Simulation summary

a-Si-La-O-N (cation ratio Si:La = 61:39, N/(N+O) = 0.17) was studied in r²SCAN+rVV10 (remark: a learned potential made the glass; this method failed its lab check; its conductivities tend to be low), where its κ_AF(600 K) equals 0.792 W m⁻¹ K⁻¹.